Ti₄AlC₂ (023) surface in Cmcm, no. 63; DFT-r2SCAN; surface energy σ 2.17 J/m²
MgSnN2 in Pna21, (210) surface; DFT-r2SCAN (remark: may be polar); surface energy σ 1.88 J/m²
AsSe₂ (121̄) surface in P2₁, no. 4; r²SCAN+rVV10; surface energy σ 0.25 J/m²
In3Se2 in R-3m, (0001) surface; r²SCAN+rVV10; surface energy σ 0.32 J/m²
W5N6 in P63/mcm, (10-12) surface; r²SCAN+rVV10; surface energy σ 3.17 J/m²
Zr₂TiC₃ (101̄2) surface in P3̄m1, no. 164; DFT-r2SCAN; surface energy σ 1.67 J/m²
Mg₂VRh₅B₂ (210) surface in P4/mbm, no. 127; DFT-PBEsol; surface energy σ 2.34 J/m²
Mg₃Zr₂O₇ (311) surface in Cmcm, no. 63; DFT-r2SCAN (remark: perhaps lowered by a distortion); surface energy σ 1.14 J/m²
Tb6RhCd5 in Immm, (001) surface; DFT-r2SCAN; surface energy σ 1.03 J/m²
tin diselenide (112) surface in I4̄2d, no. 122; r²SCAN+rVV10; surface energy σ 0.52 J/m²
magnesium orthosilicate (101̄0) surface in P3̄m1, no. 164; DFT-r2SCAN; surface energy σ 1.64 J/m²
ThNbSi₃ (101̄2) surface in P6₃/mmc, no. 194; DFT-r2SCAN; surface energy σ 1.57 J/m²
TaSb₃O₇ (101̄) surface in P1, no. 1; r²SCAN+rVV10; surface energy σ 0.43 J/m²
Ho₂W₂C₃ (101̄) surface in C2/m, no. 12; DFT-r2SCAN; surface energy σ 2.40 J/m²
Nb4CoSi in P4/mcc, (310) surface, no spin; DFT-r2SCAN; surface energy σ 2.80 J/m²
LiMgIn (101̄3) surface in P6₃/mmc, no. 194; DFT-r2SCAN; surface energy σ 0.69 J/m²
Sc₂MgO (101̄0) surface in P6₃/mmc, no. 194; DFT-r2SCAN; surface energy σ 1.10 J/m²
Fe₆SiB₂ (211) surface in Immm, no. 71; DFT-r2SCAN; surface energy σ 2.32 J/m²
MgSn₂O₃ (001) surface in Pnma, no. 62; DFT-r2SCAN; surface energy σ 0.46 J/m²
L21 ScNi₂Ga (110) surface, no spin; DFT-r2SCAN; surface energy σ 1.49 J/m²
Ba₂PdSn₆ (202̄1) surface in P3̄m1, no. 164; DFT-r2SCAN; surface energy σ 0.46 J/m²
PdCd₆ (112) surface in Cmcm, no. 63; DFT-r2SCAN; surface energy σ 0.74 J/m²
Gd2Fe12P7 in Pm, (001) surface; DFT-r2SCAN; surface energy σ 1.61 J/m²
Y₆WO₁₂ (0001) surface in R3̄, no. 148; DFT-r2SCAN; surface energy σ 0.89 J/m²
Al₇BN₈ (001) surface in Cm, no. 8; DFT-r2SCAN; surface energy σ 2.00 J/m²
h-yttrium indium oxide (101̄0) surface; DFT-r2SCAN; surface energy σ 1.23 J/m²
lanthanum stannate pyrochlore (331) surface; DFT-r2SCAN (remark: may be polar); surface energy σ 1.45 J/m²
CrFe₂As₆ (013) surface in P2/m, no. 10; DFT-r2SCAN; surface energy σ 1.42 J/m²
SrAg₂In₅ (103) surface in Immm, no. 71; DFT-r2SCAN; surface energy σ 0.48 J/m²
Hf₂Te₃ (21̄1̄6) surface in R3̄, no. 148; r²SCAN+rVV10; surface energy σ 0.74 J/m²
kyanite (Al₂SiO₅) in P1̄, no. 2, (010) surface plane; r²SCAN+rVV10; surface energy σ 1.49 J/m²
HfZr4N in C2/c, (100) surface; DFT-r2SCAN; surface energy σ 1.96 J/m²